Simulation summary

Task: estimate the r2SCAN result for a monoclinic MoRu2(101) slab (C2/m, #12).
Answer: workfunction 4.52 eV

Q: What does r2SCAN give for the (001) surface of MnNi7As2 (I4/mmm)?
A: The workfunction is 4.34 eV.

Task: estimate the r²SCAN+rVV10 result for the (212) surface of YZrRu2 (P4/mmm).
Answer: workfunction 3.44 eV

Task: estimate the r2SCAN result for an orthorhombic BaCa2Al2Si2(013) slab (Immm, #71).
Answer: workfunction 2.33 eV

Task: estimate the r2SCAN result for the (010) surface of MoAl2 (Cmcm).
Answer: workfunction 4.38 eV

Task: estimate the r2SCAN result for a tetragonal Mn3Co4Al(104) slab (I4/mmm, #139).
Answer: workfunction 4.26 eV

Task: estimate the r2SCAN result for a hexagonal Zr7Pt3(10-10) slab (P63mc, #186).
Answer: workfunction 3.52 eV

Q: What does r²SCAN+rVV10 give for an orthorhombic Y2Se(001) slab (Cmcm, #63)?
A: The workfunction is 3.35 eV.

Q: What does r2SCAN give for a tetragonal Zr4PdGa(332) slab (P4/mcc, #124)?
A: The workfunction is 3.91 eV.

Task: estimate the r²SCAN+rVV10 result for the (111) surface of La3ZrO (Pm-3m).
Answer: workfunction 3.41 eV

Q: What does r2SCAN give for a hexagonal tricopper arsenide(0001) slab (P63/mmc, #194)?
A: The workfunction is 4.62 eV.

Task: estimate the r2SCAN result for a hexagonal VAl5(11-20) slab (P6322, #182).
Answer: workfunction 4.19 eV